Formula	System	Method	Remark	Result
amorphous In-Ga-Zn oxide (In:Ga:Zn = 10:1:1)	In atom (with a share of the trapped electrons; neighbours O at 2.16, 2.19, 2.22, 2.25 and 2.43 Å; nearest metal In at 3.01 Å; 2.09 Å from the defect) at an O vacancy (charge 0; the missing O was bonded to 3 In; nearest metals In at 1.4 Å, In at 2.1 Å, In at 2.2 Å, In at 3.2 Å and In at 3.6 Å)	r2SCAN	such values missed their lab check, which had only other elements; a learned potential made the glass	quadrupole coupling C_Q of ¹¹⁵In 145 MHz; field-gradient asymmetry η 0.84
gaseous IrCp(C2H4)(CO)	name: carbonyl(cyclopentadienyl)(ethylene)iridium	binary-encounter-Bethe (BEB) theory on Hartree-Fock orbitals with an ωB97M-V threshold	not checked against measurements; Hartree-Fock's electronic state may differ from DFT's	electron-impact ionization rate coefficient (Maxwellian electrons, kT = 2 eV) 9.7e-16 m³/s; electron-impact ionization rate coefficient (Maxwellian electrons, kT = 3 eV) 6.1e-15 m³/s; electron-impact ionization rate coefficient (Maxwellian electrons, kT = 5 eV) 3.4e-14 m³/s; electron-impact ionization rate coefficient (Maxwellian electrons, kT = 10 eV) 1.7e-13 m³/s